Crystal, Space group, Case, Method, Computed band gap [eV], measured
TiNbCN, P4/mmm, on the lattice of ZrNbCN, DFT (r2SCAN), 0.00, -
GaAlSSe2, Cm, -, DD-r²SCANH, 2.87, -
Sc2S2Se, Immm, -, TASK, 2.15, -
GaIn5As4Sb2, C222, -, HISS, 0.62, -
Pt3TiS3Se5, Pm, fixed ZrPt3S3Se5 cell, HSE06+D3(BJ), 0.36, -
HfTiSe4, C2/m, on the lattice of HfSnSe4, hybrid DFT (HSE06), 0.79, -
KMg4Sb3, P4/mmm, -, hybrid DFT (HSE06), 1.25, -
WBaAs3, C2/m, -, HISS, 0.00, -
HgSbP, Cm, uniaxial strain ∥ [010]: +0.8%, HSE06+D3(BJ), 0.00, -
PdNa2S2, Immm, -, hybrid DFT (HSE06), 1.63, -
MnCu2Al, Fm-3m, on the lattice of MnNi2Al, hybrid DFT (HSE06), 0.00, "unstrained MnCu2Al (Heusler, Fm-3m): band gap = 0 eV (metallic, no gap)"
HfTiSi2O8, C222, -1.5% uniaxial strain along [010], HLE17, 2.24, -
PdTl2F6, Fm-3m, -1.5% uniaxial strain along [110], hybrid DFT (HSE06), 3.03, -
SnHfS4, P-3m1, superlattice period 2 + 2, HSE06+D3(BJ), 1.97, -
CsClF6, R-3, under biaxial strain of +1.6% in the (0001) plane, DD-RSH-CAM+SOC, 7.11, -
MoSi2-type AlCr2, -, under biaxial strain of -1.6% in the (110) plane, HISS, 0.00, -
PbTi4O9, C2, on the lattice of PbGe4O9, DD-PBE0, 4.60, -
GeSe2 (germanium diselenide), P-3m1, -, optB88-vdW, 0.00, GeSe2 (amorphous): optical gap = 2.2 eV (optical absorption)
AgNO3, R3c, -, RS-DDH, 3.73, -
Sn2Al3ZnCa3, P-62m, -, DFT (r2SCAN), 0.00, -
PtTa, P4/mmm, -, SCAN, 0.00, "PtTa (phase not stated): band gap = 0 eV (a metal, no gap)"
Ti5Rh4Ru, P4/mmm, -, DFT-PBEsol, 0.00, -
Al3GaAsSb3, P3m1, -, revM06, 1.64, -
GaAgMg2Te4, I-42m, uniaxial strain ∥ [001]: +1.5%, DFT-PBEsol, 1.20, -